First-principles data

Task: estimate the r2SCAN+rVV10, against HSE06's band edges result for H_i in Ca1 Sc2 Se4 (space group P2/m).
Answer: donor ionisation energy (EC − ED) 0.24 eV, defect acceptor level above the valence band edge 1.29 eV, ionization energy of the deepest defect level, measured from the nearer band edge 0.24 eV and ΔE_form(H_i, q = +1) at the VBM 0.49 eV

Task: estimate the DFT (r2SCAN) result for Cl1 Li1 O4 (space group Pnma).
Answer: bulk modulus 30 GPa

Task: estimate the DFT (r2SCAN) result for Si1 Ti3 (space group P4_2/n).
Answer: net magnetic moment μ 0.00 μ_B/atom

Task: estimate the DFT (r2SCAN) result for C4 O1 Th8 (space group P3m1).
Answer: maximum atomic magnetic moment μ_max 0.11 μ_B, net magnetization 0.00 T and Fermi-level spin polarization magnitude 0.00 %

Q: What does DFT (r2SCAN) give for a (001) slab of Cu2 Pa1 Rb1 S4 (space group Cmcm) (remark: may be polar)?
A: The surface energy σ is 0.49 J m-2.

Task: estimate the DFT (r2SCAN) result for v_Ni^{0} in K2 Ni1 Sb2 (space group Cmcm) (Ni-rich limit).
Answer: formation energy E_f 0.28 eV

Q: What does DFT (r2SCAN) give for Mg4 O18 Si7 (space group Cccm)?
A: The average volume per atom is 13.2 Å³ per atom.

Q: What does DFT (r2SCAN) give for a (110) slab of B20 FeGe?
A: The work function Φ is 4.84 eV.